Calculated properties

| Compound | Symmetry | System | Functional | Remark | Result |
|---|---|---|---|---|---|
| alpha-quartz silica | #154 | (Mg_{Si} + Li_{i}) complex, spin state with total moment 2 μB for defect charge +1 and 1 μB for defect charge 0 | hybrid DFT (HSE06) | the spin is unsure; the carrier changes its orbital on the way; such barriers missed their lab check, and real ones can be far lower | non-radiative hole-capture barrier by Marcus theory, starting from charge state 0 0.00 eV |
| wurtzite GaN | P63mc | Sc on Ga's site next to interstitial N, in its lowest form at each charge | DD-r2SCAN | not checked against measurements | (1-/0) level relative to the valence band maximum 2.67 eV; d(E_T − E_V)/dp, 0/-1 level 4 meV/GPa; pressure coefficient of the (0/-1) transition level relative to the conduction band, as depth below the CBM 33 meV/GPa |